Simulation summary

wurtzite ZnO (P6₃mc, no. 186), magnesium–tin defect pair (MgZn–SnZn), defect charge of +2
functional: r²SCAN
remark: such values missed their lab check, which had only other elements
initial-state Zn 2p core-level binding-energy shift relative to the perfect crystal, averaged over 4 atoms 2.9 Å from the defect center: 1.04 eV
initial-state Zn 2p BE shift vs. pristine bulk (one atom, 3.6 Å from defect center): 0.63 eV
initial-state Zn 2p BE shift vs. pristine bulk (one atom, 3.9 Å from defect center): 0.79 eV
initial-state Zn 2p core-level binding-energy shift relative to the perfect crystal, averaged over 2 atoms 4.3 Å from the defect center: 0.56 eV
initial-state Zn 2p core-level binding-energy shift relative to the perfect crystal, averaged over 2 atoms 4.6 Å from the defect center: 0.54 eV